Computed values

When the (11-20) face of ordered Mg0.2Zn0.8S0.2Se0.8 (R3m) (4.0 Å thick) is calculated with vdW-DF-C09, the ionisation energy is 6.1 eV. We ran DFT (r2SCAN) on SnWO4 (tin tungstate) (I4_1md) (remark: doubtful: the cell and its end members may not have kept one structure) and found that its alloy formation enthalpy from the P42/mnm parent compounds SnO2 and WO2 is 142.6 meV per atom.